Computed values

Formula & System & Method & Remark & Result \\
\hline
bare amorphous Al2O3 & Cl atom (in BCl2; bonded to B) of reacted BCl3 (split into BCl2 (on Al and O) and Cl (on Al)), coverage 0.90 per nm² & HSE06 ΔSCF on r2SCAN+rVV10 geometries & its lab check passed, but had no case like this; one small patch, and a learned potential made the glass; other products may be lower & core-level Cl 2p3/2 binding energy (from the vacuum level of the adsorbate-free surface, calibrated to one measured line) 205.20 eV \\
TiN(111) slab capped by a complete layer of NH in place of the next N plane & Cl atom (bonded to Zr; accepting an H bond from N; one of 4 alike) of intact adsorbed ZrCl4, coverage 1.08 × 10¹⁴ cm⁻² & PBEsol ΔSCF on r2SCAN+rVV10 geometries & its lab check passed, but had no case like this; an idealized termination & core-level Cl 2p3/2 binding energy (from the Fermi level, calibrated to one measured line) 197.96 eV \\
clean Cu(111) & Cl atom (bonded to W, and to 2 Cu of the surface; one of 2 alike) of intact adsorbed WCl5, coverage 1.14 × 10¹⁴ cm⁻² & r2SCAN ΔSCF on r2SCAN+rVV10 geometries & its lab check passed, but had no case like this; may be in another magnetic state & core-level Cl 2p3/2 binding energy (from the Fermi level, calibrated to one measured line) 197.83 eV \\
clean Rh(111) & Cl atom (in Cl4Ta; bonded to Ta) of the adsorbed product of the step TaCl5 → TaCl4* + Cl*, coverage 1.01 × 10¹⁴ cm⁻² & PBEsol ΔSCF on r2SCAN+rVV10 geometries & its lab check passed, but had no case like this; the product may have lower forms & core-level Cl 2p3/2 binding energy (from the Fermi level, calibrated to one measured line) 198.37 eV \\
non-crystalline HfO2 carrying 6.7 OH per nm² of surface & Cl atom (bonded to Si; accepting 2 H bonds from O) of intact adsorbed SiH3Cl, coverage 0.84 × 10¹⁴ cm⁻² & PBEsol ΔSCF on r2SCAN+rVV10 geometries & its lab check passed, but had no case like this; one small patch, and a learned potential made the glass; at best metastable, as a reacted form is lower & core-level Cl 2p3/2 binding energy (from the vacuum level of the adsorbate-free surface, calibrated to one measured line) 202.79 eV \\
bare W(110) & Cl atom (bonded to Si, and to W of the surface; one of 3 alike) of intact adsorbed SiCl4, coverage 0.88 per nm² & PBEsol ΔSCF on r2SCAN+rVV10 geometries & its lab check passed, but had no case like this; at best metastable, as a reacted form is lower & core-level Cl 2p3/2 binding energy (from the Fermi level, calibrated to one measured line) 200.61 eV \\
adsorbate-free Ge(100) with buckled Ge-Ge dimers in a p(2×2) arrangement & Cl atom (in Cl3Ti; bonded to Ti, and to Ge of the surface) of the adsorbed product of the step TiCl4 → TiCl3* + Cl*, coverage 0.78 × 10¹⁴ cm⁻² & r2SCAN ΔSCF on r2SCAN+rVV10 geometries & its lab check passed, but had no case like this; the product may have lower forms & core-level Cl 2p3/2 binding energy (from the vacuum level of the adsorbate-free surface, calibrated to one measured line) 204.03 eV \\
pristine anatase TiO2(101) & Cl atom (in Cl2HSi; bonded to Si, and to Ti of the surface; one of 2 alike) of reacted SiHCl3 (split into Cl2HSi (on O and Ti) and Cl (on Ti)), coverage 0.86 × 10¹⁴ cm⁻² & r2SCAN ΔSCF on r2SCAN+rVV10 geometries & its lab check passed, but had no case like this; other products may be lower & core-level Cl 2p3/2 binding energy (from the vacuum level of the adsorbate-free surface, calibrated to one measured line) 205.55 eV \\
clean Al(111) & Cl atom (bonded to Al of the surface) of the adsorbed product of the step WCl5 → WCl4* + Cl*, coverage 0.91 × 10¹⁴ cm⁻² & RPBE ΔSCF on r2SCAN+rVV10 geometries & its lab check passed, but had no case like this; the product may have lower forms & core-level Cl 2p3/2 binding energy (from the Fermi level, calibrated to one measured line) 198.05 eV \\
Ir(111)-(2×2)-O (θ = 1/4, fcc sites) & Cl atom (bonded to Si, and to Ir of the surface) of intact adsorbed SiMe2Cl2, coverage 0.98 × 10¹⁴ cm⁻² & PBEsol ΔSCF on r2SCAN+rVV10 geometries & its lab check passed, but had no case like this; at best metastable, as a reacted form is lower & core-level Cl 2p3/2 binding energy (from the Fermi level, calibrated to one measured line) 199.27 eV \\
clean GaN(10-10) & Cl atom (bonded to Ti, and to Ga of the surface; one of 4 alike) of intact adsorbed TiCl4, coverage 1.01 × 10¹⁴ cm⁻² & r2SCAN ΔSCF on r2SCAN+rVV10 geometries & its lab check passed, but had no case like this; partly dissociated, with a bond stretched by over 18% & core-level Cl 2p3/2 binding energy (from the vacuum level of the adsorbate-free surface, calibrated to one measured line) 203.84 eV \\
m-phase ZrO2(010) film between TiN(001) contacts with 5.5 added oxygen atoms per square nanometer & added Cl atom (bonded to 1 Ti at 2.48 Å and 2 Zr at 2.57 to 2.74 Å; 2.3 Å into the monoclinic ZrO2(010) from the electrode's outer plane) at interstitial Cl (2.3 Å into the monoclinic ZrO2(010) from the electrode's outer plane) in a stack & r2SCAN ΔSCF & atoms' shifts narrowly missed their lab check; one small model of the interface; the oxide's binding energies are probably too high & core-level Cl 2p3/2 binding energy (from the Fermi level, calibrated to one measured line) 198.62 eV \\